We ran r2SCAN on a Cl dopant on a Si site in B20 RuSi (1 in 16) and found that its a-axis lattice constant is 4.733 Å, its mean dopant–neighbour distance over the 13 closest atoms is 2.811 Å and its ΔV_atom/V_atom is 1.746 %.
When monoclinic Ru6Si5Zn [C2/m, #12] is calculated with r2SCAN, the a-axis lattice constant is 7.157 Å, the unit-cell edge length b is 12.38 Å and the lattice parameter c is 4.122 Å.
When Li substituting for Ag in Sr2AgGa3Al4 [P-4m2] (1 in 4) is calculated with r2SCAN, the a-axis lattice constant is 4.367 Å, the lattice parameter c is 11.14 Å, the mean dopant–neighbour distance over the 4 closest atoms is 2.678 Å and the ΔV_atom/V_atom is 0.204 %.
When orthorhombic Ag2SiSrTe4 [I222, #23] is calculated with r2SCAN, the a-axis lattice constant is 7.520 Å, the unit-cell edge length b is 7.748 Å and the lattice parameter c is 8.515 Å.
When a Ru dopant on a Ta site in M'-O4TaY [P2/c, #13] (1 in 4) is calculated with r2SCAN, the a-axis lattice constant is 5.103 Å, the unit-cell edge length b is 5.473 Å, the lattice parameter c is 5.310 Å, the mean dopant–neighbour distance over the 6 closest atoms is 1.978 Å and the ΔV_atom/V_atom is -0.044 %.
We ran r2SCAN on trigonal Ba2NaO9Ta3 [P-3m1, #164] and found that its a-axis lattice constant is 5.723 Å and its lattice parameter c is 7.011 Å.
When a Sn dopant on a Ta site (site 2 of 2) in orthorhombic N5Ta3 [Cmcm, #63] (8.33% Sn) is calculated with r2SCAN, the a-axis lattice constant is 3.878 Å, the unit-cell edge length b is 10.33 Å, the lattice parameter c is 10.32 Å, the mean dopant–neighbour distance over the 6 closest atoms is 2.161 Å and the ΔV_atom/V_atom is 1.033 %.
We ran r2SCAN on cubic LuNaO8Pd6 [Pm-3, #200] and found that its a-axis lattice constant is 5.743 Å.